First-principles data

When the Mössbauer signal from 193Ir nuclei in RhIrPt₂ (I4̄m2) is calculated with r2SCAN meta-GGA, the Ir quadrupole splitting is 0.37 mm/s, the Ir-site Vzz is 2.39 ×10²¹ V/m² and the iridium electric field gradient (EFG) asymmetry parameter is 0.00.

When AlNbO₄/monolayer WSe₂ is calculated with r2SCAN with hybrid band edges (remark: a learned potential made the glass; this method failed its lab check), the conduction band offset ΔEc (positive if lower in WSe₂) is 0.087 eV.